First-principles data

[GGA-PBEsol] La3Lu3MoSb2 in P-62m, (0001)-oriented surface: surface energy = 1.13 J m-2
[DD-r2SCANH with spin-orbit coupling] Al2AsSb in I-42d: calculated E_g = 1.88 eV
[r²SCAN] Be7Co4Hf3Si in Fm-3m (remark: the magnetic order is undecided): maximum magnetic moment on an individual atom = 0.33 Bohr magnetons, μ_0M_s = 0.00 T, absolute DOS spin polarization at E_F = 0.00 %, ferromagnetic stabilization energy relative to the lowest competing magnetic order = -1 meV per magnetic atom
[HSE] STAS (Al3O14Si2Sr3Ta): calculated E_g^dir = 6.50 eV
[r²SCAN] IrO12Y6 in R-3: maximum magnetic moment on an individual atom = 1.22 Bohr magnetons, μ_0M_s = 0.00 T, ferromagnetic stabilization energy relative to the lowest competing magnetic order = -2 meV per magnetic atom
[HSEsol] Be3H16Mg4Zn in Pm: magnetic moment per atom = 0.00 μB/atom
[r2SCANh] Ge6In14NiS28 in P-1: E_f = -0.58 eV/atom
[r²SCAN] CoNi2Si6 in P-3m1: E_f = -0.41 eV/atom